## Au5Pd4Ti in P-1, #2
r²SCAN results
mean atomic volume: 16.2 Å3/atom